Computed values

## SrSc4O6 [No. 63]
r2SCANh results
net magnetization: 0.0 μB/atom

## BaMgMo3O8 [No. 186]
DFT (r2SCAN) results
net magnetization: 0.0 μB/atom

## MoSeS [No. 187]
r2SCAN+D4 results
net magnetization: 0.0 μB/atom

## ScZrInN [No. 186]
DFT (r2SCAN) results
net magnetization: 0.0 μB/atom

## (H3O)NO3 [No. 148]
r2SCAN+rVV10 results
net magnetization: 0.0 μB/atom

## BiMnSbO6 [No. 149]
r2SCAN+rVV10 results
net magnetization: 0.0 μB/atom

## PbGe2As2 [No. 166]
optB86b-vdW results
net magnetization: 0.0 μB/atom

## Sc4HfN5 [No. 71]
DFT (r2SCAN) results
net magnetization: 0.0 μB/atom

## Ca2TiS4 [Pbam]
r2SCAN+rVV10 results
net magnetization: 0.0 μB/atom

## BaCaMgWN4 [P21/c]
DFT (r2SCAN) results
net magnetization: 0.0 μB/atom

## NaCaTmS3 [No. 12]
r2SCAN+rVV10 results
remark: 4f moments left out
net magnetization: 0.0 μB/atom

## Mg3Ir2 [No. 139]
DFT-PBEsol results
net magnetization: 0.0 μB/atom

## NaCaGaNF [No. 129]
DFT (r2SCAN) results
net magnetization: 0.0 μB/atom

## BaTiHO2 [P4/mbm]
DFT (r2SCAN) results
net magnetization: 0.0 μB/atom

## Cr2(SO4)3 [No. 148]
r2SCAN+U results
net magnetization: 0.0 μB/atom

## K3Ga3Sn12Ge8 [No. 223]
DFT (r2SCAN) results
net magnetization: 0.0 μB/atom